First-principles data

Calculations on Mn₃Ga₂Si₄ (Cmcm) with PBEsol yield a calculated density of 6.13 g cm⁻³, a decomposition energy ΔE_d (compound minus competing phases) of 56 meV per atom and an electronic DOS g(E_F) of 0.26 per eV per atom.